Calculated properties

zirconium titanium chromium nitride (Zr2Ti4CrN7) (#139) was studied in DFT (PBEsol) (remark: not the ground state), where its formation enthalpy equals -1.67 eV atom⁻¹.

hafnium titanium germanide (HfTiGe) (#189) was studied in DFT (PBEsol), where its formation enthalpy equals -0.75 eV atom⁻¹.

Ag-site Pt in silver zinc tin sulfide (#121) (site fraction 1/8) was studied in DFT (PBEsol), where its energy of substitution equals 1.06 eV.

Within DFT (PBEsol), a neutral O vacancy in La6In2NO (Fm-3m) (40-atom cell, from the pure elements) is found to have an E_f of 6.72 eV.

the (110) Rb2Se2Te surface (#36) (6.3 Å thick film) was studied in MS0 (remark: doubtful: it includes the strain energy of another functional's geometry), where its E_surf equals 0.17 J m-2.

Within PET-MAD-S 1.6 (machine-learned potential), the (10-10) intermetallic Y3Pd2Zn surface (#164) (8.5 Å thick film) is found to have an E_surf of 1.22 J m-2.

Ta3MoIr8Co4 (Cm) was studied in hybrid DFT (HSE06), where its calculated bandgap energy equals 0.00 eV.

Within PET-OMAD-S (machine-learned potential), the (11-20) surface of Hf4GeC2Bi (P-6m2) (6.7 Å film) is found to have an E_surf of 1.98 J m-2.

Within PBEsol+D3(BJ), the (11-20) ClCsHRb surface (#160) (6.8 Å thick film) is found to have an E_surf of 0.38 J m-2.

The (100) surface of TiTa8 (I4/mmm) (9.8 Å film) was studied in r2SCAN+SOC (remark: doubtful: it includes the strain energy of another functional's geometry), where its E_surf equals 2.69 J m-2.

Within optPBE-vdW, a neutral F interstitial in CaIn2SnO6 (R3) (30-atom cell) is found to have a calculated maximum gap around the Fermi energy of 1.558 eV and a calculated HOMO-LUMO energy gap ΔEHL of 0.000 eV.

A neutral Y-on-Mg antisite in intermetallic MgYSn2 (#121) (relative to the pure elements, supercell of 32 atoms) was studied in hybrid DFT (HSE06) (remark: doubtful: it includes the strain energy of another functional's geometry), where its E_f equals -0.83 eV.

The neutral Sr vacancy in strontium metatantalate (#123) (relative to the pure elements, supercell of 36 atoms) was studied in DFT (PBEsol), where its E_f equals 9.24 eV.

Within r2SCAN+D3(BJ), ZrBr2I2 (P-1) is found to have a lattice constant a of 7.025 Å, a length of lattice vector b of 7.121 Å and a lattice constant c of 7.936 Å.

Within PET-OMAD-S (machine-learned potential), hafnium aluminum gallium sulfide (Hf4AlGaS) (#2) is found to have a Voigt–Reuss–Hill shear modulus of 63.54 GPa, an aggregate Young's modulus Y (VRH) of 162.0 GPa, a highest phonon frequency at q = 0 for the cell used in the calculation of 405.4 cm^-1, a formation energy referenced to the C2/m phases of Hf4Ga2S and Hf4Al2S of 0.820 meV atom⁻¹, a Poisson's ratio (Hill) of 0.275 and a vL (polycrystal) of 4.361 km/s.

the (100) AlGa2N2P surface (#44) (6.8 Å thick film) was studied in HISS, where its calculated smallest direct gap equals 3.560 eV.